Simulation summary

Within PET-OMat-S (machine-learned potential), Bi2CoTi4(1 0 1) [No. 140] (slab thickness = 6.5 Å) is found to have a surface energy per unit area of 1.42 J/m^2.
AcCN2F(0 1 0) [No. 11] (slab thickness = 12.3 Å) was studied in r²SCAN+SOC (remark: doubtful: it includes the strain energy of another functional's geometry), where its surface energy per unit area equals 0.75 J/m^2.